Simulation summary

perovskite superlattice with SrTiO3 and LaAlO3 layered parallel to the (110) plane, alternating 1 and 1 cation planes, zero stress by PBEsol (remark: not checked against measurements) => ΔEf w.r.t. 0.5 SrTiO3 + 0.5 LaAlO3 (both perovskite) 62.8 meV per formula unit